Q: What does r2SCAN+rVV10 give for erbium-doped ZrO2, monoclinic P21/c polymorph, 6.25% cation-site substitution, 1.56% of O sites vacant as compensation (clamped to the polar phase's (111) plane at +2% biaxial strain, in its own lowest orientation, one quasi-random Zr30Er2O63 cell)?
A: The Er effective coordination number is 6.8, the d_mean(Er), bond length is 2.260 Å, the Zr effective coordination number is 6.6, the d_mean(Zr), bond length is 2.136 Å, the O effective coordination number is 3.4 and the d_mean(O), bond length is 2.138 Å.

Q: What does r2SCAN+rVV10 give for polar orthorhombic (Pca21) Hf0.5Zr0.5O2 with Er on 6.25% of the cation sites and compensating vacancies on 1.56% of the O sites ((001) film at 0% biaxial strain, one quasi-random Hf15Zr15Er2O63 cell)?
A: The Er effective coordination number is 6.4, the d_mean(Er), bond length is 2.248 Å, the Hf effective coordination number is 6.7, the d_mean(Hf), bond length is 2.131 Å, the Zr effective coordination number is 6.6 and the d_mean(Zr), bond length is 2.142 Å.

Task: estimate the r2SCAN+rVV10 result for polar orthorhombic (Pca21) HfO2 with Er on 6.25% of the cation sites and compensating vacancies on 1.56% of the O sites ((001) film at -2% biaxial strain, one quasi-random Hf30Er2O63 cell).
Answer: Er effective coordination number 6.3, d_mean(Er), bond length 2.228 Å, Hf effective coordination number 6.7, d_mean(Hf), bond length 2.113 Å, O effective coordination number 3.4 and d_mean(O), bond length 2.116 Å